## Au3NO3Se (R3c)
vdW-DF-cx results
hole mass (harmonic mean over directions): 1.049 m_e

## In4Al3As4Sb3 (R3m)
DFT (PBEsol) results
formation energy: -0.16 eV/atom